Computed values

| Compound | Space group | Case | Functional | out-of-plane displacement of outer arsenic atoms (positive away from the slab centre) [Å] |
|---|---|---|---|---|
| CdZnSi2As4 | I-4 | (100) surface, ending in As over As and CdZnSi2 | r²SCAN | -0.01 |